DFT (r2SCAN) run on Zn₄HfSn₃O₁₂ (P1̄) finished: mean distance from Sn to its 6 nearest neighbours = 2.070 Å
hybrid DFT (HSE06) run on Ti₃SnO₈ (C222) finished: mean distance from Sn to its 6 nearest neighbours = 2.034 Å